When ordered Zn$_{0.5}$Cd$_{0.5}$Te (P-4m2, No. 115) is calculated with mBEEF, the energy of mixing ΔE$_{mix}$ (reference states: CdTe and ZnTe, both in space group F-43m) is 13.81 meV atom⁻¹. We ran HSE on ordered Zn$_{0.75}$Cd$_{0.25}$Te (P-43m, No. 215) (remark: doubtful: it includes the strain energy of another functional's geometry) and found that its energy of mixing ΔE$_{mix}$ (reference states: CdTe and ZnTe, both in space group F-43m) is 9.066 meV atom⁻¹. We ran AM05 on ZnCd3Te4 (P-43m) (remark: doubtful: it includes the strain energy of another functional's geometry) and found that its energy of mixing ΔE$_{mix}$ (reference states: CdTe and ZnTe, both in space group F-43m) is 7.301 meV atom⁻¹.